Computed values

- C₃H₅N₉ [P1̄], biaxially strained by +2% in the (001) plane: HSE06+D3 largest N–ligand distance in the first coordination shell 1.438 angstrom, strain perpendicular to the (001) plane -1.731 %
- MgCdZn₄Te₆ [P3m1]: SCAN harmonic mean of the directional hole effective masses 0.308 mₑ
- CuPt-ordered InGaSb2 [R3m]: SevenNet-l3i5 (machine-learned potential) mean atomic volume 33.3 A^3/atom
- Cu2SnS2Te [Imm2]: HISS calculated lowest direct band-gap energy E_dir 1.270 eV
- Ba₂IrPtS₆ [Fm3̄m]: LAK (remark: doubtful) electronic DOS in a window of about ±0.2 eV centered on the Fermi energy 1.357 states/eV per atom
- Zr₃As₄ [I4̄3d]: r²SCAN mean atomic volume 19.5 A^3/atom
- C₄H₁₂F₄O₂Se₂Sn₂ [P1̄], [100] axis strained uniaxially by -2.4%: HSE06+D3 mean atomic volume 12.2 A^3/atom
- TiSiC₂ [P6₃mc]: GW (G0W0 from PBEsol) calculated lowest direct band-gap energy E_dir 1.750 eV